r²SCAN+rVV10 run on BaAgSb in I41md finished: antimony electric field gradient (V_zz) = -16.5 ×10²¹ V/m², EFG asymmetry parameter η at the Sb site = 0.12, absolute value of eQV_zz/h at the antimony nucleus = 217 MHz, Sb NQR frequency ν_NQR (highest line) = 64.8 MHz
r²SCAN run on thallium iron selenide (TlFe2Se2) in Cmcm, #63 finished: thallium electric field gradient (V_zz) = -0.52 ×10²¹ V/m², EFG asymmetry parameter η at the Tl site = 0.64, iron electric field gradient (V_zz) = -2.52 ×10²¹ V/m², EFG asymmetry parameter η at the Fe site = 0.44
r²SCAN+rVV10 run on Hg3SiS2F6 in P-3m1, #164 finished: fluorine electric field gradient (V_zz) = 11.6 ×10²¹ V/m², EFG asymmetry parameter η at the F site = 0.24
r²SCAN run on intermetallic CaZn9Al2 in I41/amd, #141 finished: calcium electric field gradient (V_zz) = 0.22 ×10²¹ V/m², EFG asymmetry parameter η at the Ca site = 0.00, absolute value of eQV_zz/h at the calcium nucleus = 0.221 MHz, Ca NQR frequency ν_NQR (highest line) = 0.047 MHz, aluminum electric field gradient (V_zz) = -1.45 ×10²¹ V/m², EFG asymmetry parameter η at the Al site = 0.67